* PtSeTe (P3̄m1), P3̄m1 ordered phase, 25% dissimilar pairs: DFT (LDA) (remark: doubtful: it includes the strain energy of another functional's geometry) energy relative to the P3̄m1 ordering with 50% unlike pairs 13.40 meV atom⁻¹